DFT results

Crystal	Theory	Remark	E_HOMO − E_VBM,bulk [eV]	Lowest empty level relative to the bulk CBM [eV]
Σ39 (111) twist grain boundary in diamond-cubic Si	r2SCAN meta-GGA	from thin grains and few k-points, so it can be tenths of an eV off	-0.11	0.11